## OH-terminated amorphous HfO2 (6.7 OH nm⁻²), surface Hf atom (bonded to 7 O; 2.6 Å below the adsorbate-free surface's top heavy atom) beside intact adsorbed HfCp(NMe2)3, adsorbate coverage of 0.84 per nm²
HSE06 ΔSCF on r²SCAN+rVV10 geometries results
remark: its lab check passed, but had no case like this; one small patch, and a learned potential made the glass; at best metastable, as a reacted form is lower; a bond of the surface opens; less sure for a transition metal in a compound
Hf 4f7/2 chemical shift referenced to the substrate's own Hf 4f7/2 line: 0.62 eV